DFT results

DFT-r2SCAN predicts that Zr3Cu (P4/mmm) has a C_abs/V of a small sphere in water (400–700 nm) of 16 μm²/μm³ and a C_abs/V of a small sphere in water (700–1350 nm) of 3.8 μm²/μm³. DFT-r2SCAN predicts that Sc2Rh4Ir2B (I4/mmm) has a C_abs/V of a small sphere in water (400–700 nm) of 12 μm²/μm³ and a C_abs/V of a small sphere in water (700–1350 nm) of 5.3 μm²/μm³. DFT-r2SCAN gives Ti3Ni4Al (P4/mmm) a C_abs/V of a small sphere in water (400–700 nm) of 11 μm²/μm³ and a C_abs/V of a small sphere in water (700–1350 nm) of 8.5 μm²/μm³. DFT-r2SCAN gives Pd8PtTe2 (C2/m) a C_abs/V of a small sphere in water (400–700 nm) of 16 μm²/μm³ and a C_abs/V of a small sphere in water (700–1350 nm) of 3.9 μm²/μm³. DFT-r2SCAN predicts that SrNi2Cu3 (Cmcm) has a C_abs/V of a small sphere in water (400–700 nm) of 19 μm²/μm³ and a C_abs/V of a small sphere in water (700–1350 nm) of 5.4 μm²/μm³. DFT-r2SCAN gives V4Mo5 (C2/m) a C_abs/V of a small sphere in water (400–700 nm) of 10 μm²/μm³ and a C_abs/V of a small sphere in water (700–1350 nm) of 3.7 μm²/μm³. DFT-r2SCAN predicts that Ba2Zn3SnGe4 (P-4m2) has a C_abs/V of a small sphere in water (400–700 nm) of 12 μm²/μm³ and a C_abs/V of a small sphere in water (700–1350 nm) of 4.7 μm²/μm³. DFT-r2SCAN predicts that TaCuZn2 (P4mm) has a C_abs/V of a small sphere in water (400–700 nm) of 14 μm²/μm³ and a C_abs/V of a small sphere in water (700–1350 nm) of 6.4 μm²/μm³. DFT-r2SCAN predicts that TiNbB4 (P6/mmm) has a C_abs/V of a small sphere in water (400–700 nm) of 17 μm²/μm³ and a C_abs/V of a small sphere in water (700–1350 nm) of 5.5 μm²/μm³. DFT-r2SCAN gives ordered V2In0.5Al0.5 (P4/mmm) a C_abs/V of a small sphere in water (400–700 nm) of 9.3 μm²/μm³ and a C_abs/V of a small sphere in water (700–1350 nm) of 3.4 μm²/μm³. r2SCAN+rVV10 predicts that NbPt2Se3 (P21/m) has a C_abs/V of a small sphere in water (400–700 nm) of 11 μm²/μm³ and a C_abs/V of a small sphere in water (700–1350 nm) of 5.4 μm²/μm³. DFT-r2SCAN predicts that Ti4Co2Pt3 (P-3m1) has a C_abs/V of a small sphere in water (400–700 nm) of 9.5 μm²/μm³ and a C_abs/V of a small sphere in water (700–1350 nm) of 4.2 μm²/μm³. DFT-r2SCAN predicts that CaZn4Al2 (I4/mmm) has a C_abs/V of a small sphere in water (400–700 nm) of 8.3 μm²/μm³ and a C_abs/V of a small sphere in water (700–1350 nm) of 2.7 μm²/μm³. DFT-r2SCAN gives TaRuIrZn (F-43m) a C_abs/V of a small sphere in water (400–700 nm) of 6.7 μm²/μm³ and a C_abs/V of a small sphere in water (700–1350 nm) of 2.3 μm²/μm³. DFT-r2SCAN predicts that SrZn4Ga3 (P4/mmm) has a C_abs/V of a small sphere in water (400–700 nm) of 15 μm²/μm³ and a C_abs/V of a small sphere in water (700–1350 nm) of 5.6 μm²/μm³. DFT-r2SCAN predicts that LaY4Al2 (R-3m) has a C_abs/V of a small sphere in water (400–700 nm) of 15 μm²/μm³ and a C_abs/V of a small sphere in water (700–1350 nm) of 4.9 μm²/μm³. DFT-r2SCAN predicts that Sc3Zn3O (Fd-3m) has a C_abs/V of a small sphere in water (400–700 nm) of 20 μm²/μm³ and a C_abs/V of a small sphere in water (700–1350 nm) of 4.6 μm²/μm³. DFT-r2SCAN predicts that MnFeCoGe (F-43m) has a C_abs/V of a small sphere in water (400–700 nm) of 16 μm²/μm³ and a C_abs/V of a small sphere in water (700–1350 nm) of 7.8 μm²/μm³. DFT-r2SCAN gives Ta3Au2 (I4/mmm) a C_abs/V of a small sphere in water (400–700 nm) of 10 μm²/μm³ and a C_abs/V of a small sphere in water (700–1350 nm) of 4.6 μm²/μm³. DFT-r2SCAN predicts that Y8GaGe5 (I-4) has a C_abs/V of a small sphere in water (400–700 nm) of 18 μm²/μm³ and a C_abs/V of a small sphere in water (700–1350 nm) of 5.3 μm²/μm³. DFT-r2SCAN predicts that MoFePt2 (I4/mmm) has a C_abs/V of a small sphere in water (400–700 nm) of 8.4 μm²/μm³ and a C_abs/V of a small sphere in water (700–1350 nm) of 3.3 μm²/μm³. DFT-r2SCAN gives Mg4PdIn2 (Cmmm) a C_abs/V of a small sphere in water (400–700 nm) of 13 μm²/μm³ and a C_abs/V of a small sphere in water (700–1350 nm) of 4.2 μm²/μm³. DFT-r2SCAN predicts that Cu2PdSe3 (C2/m) has a C_abs/V of a small sphere in water (400–700 nm) of 35 μm²/μm³ and a C_abs/V of a small sphere in water (700–1350 nm) of 7.7 μm²/μm³. DFT-r2SCAN predicts that Sr2Pd4AgIn3 (P-4m2) has a C_abs/V of a small sphere in water (400–700 nm) of 34 μm²/μm³ and a C_abs/V of a small sphere in water (700–1350 nm) of 4.4 μm²/μm³. DFT-r2SCAN predicts that Ca3Mg9Ag2 (Immm) has a C_abs/V of a small sphere in water (400–700 nm) of 24 μm²/μm³ and a C_abs/V of a small sphere in water (700–1350 nm) of 2.4 μm²/μm³. DFT-r2SCAN gives Hf2AuB2 (Cmmm) a C_abs/V of a small sphere in water (400–700 nm) of 18 μm²/μm³ and a C_abs/V of a small sphere in water (700–1350 nm) of 8.2 μm²/μm³. DFT-r2SCAN predicts that RhUS3 (Pnma) has a C_abs/V of a small sphere in water (400–700 nm) of 14 μm²/μm³ and a C_abs/V of a small sphere in water (700–1350 nm) of 5.9 μm²/μm³. DFT-r2SCAN gives Ba7Ru4O15Cl2 (R-3m) a C_abs/V of a small sphere in water (400–700 nm) of 4.1 μm²/μm³ and a C_abs/V of a small sphere in water (700–1350 nm) of 5.0 μm²/μm³. DFT-r2SCAN predicts that Mg8Pd (I4/mmm) has a C_abs/V of a small sphere in water (400–700 nm) of 7.7 μm²/μm³ and a C_abs/V of a small sphere in water (700–1350 nm) of 2.1 μm²/μm³. DFT-r2SCAN predicts that Ti4AuGaN2 (P-6m2) has a C_abs/V of a small sphere in water (400–700 nm) of 15 μm²/μm³ and a C_abs/V of a small sphere in water (700–1350 nm) of 4.4 μm²/μm³. r2SCAN+rVV10 predicts that SrZn2Sb2 (P-3m1) has a C_abs/V of a small sphere in water (400–700 nm) of 5.6 μm²/μm³ and a C_abs/V of a small sphere in water (700–1350 nm) of 0.80 μm²/μm³. DFT-r2SCAN predicts that Zr5ZnSn3 (P63/mcm) has a C_abs/V of a small sphere in water (400–700 nm) of 14 μm²/μm³ and a C_abs/V of a small sphere in water (700–1350 nm) of 5.6 μm²/μm³.